compound; system; method; remark; log₁₀ of the reaction probability per gas-surface collision at 300 °C, without blocking by the layer
formation of CHOH* and O* from HCOOH* on the Mo(321) slab with Cp preadsorbed at a surface density of 2.4 nm⁻²; cell cross-section 1.67 nm^2; harmonic transition-state theory on r2SCAN+rVV10//rev-vdW-DF2; "the same calculation in rev-vdW-DF2 missed its lab check on clean surfaces' barriers; the layer has a lower arrangement that the search missed; any barrier to entering the layer is left out"; 0.0
the reaction chd* → cyclo[CH2CHCHCHCHCH]* + H* on Ru(0001) precovered with 4.9 C2H5 per nm²; 1.02 nm² cell, chd: 1,3-cyclohexadiene; harmonic transition-state theory on RPBE//rev-vdW-DF2; "the layer has a lower arrangement that the search missed; the layer rearranges into a higher form than its reference, and a lower one may exist; the search may have missed a lower arrangement of the layer; any barrier to entering the layer is left out; may be too fast, as any rise to the separated fragments isn't counted"; -22.6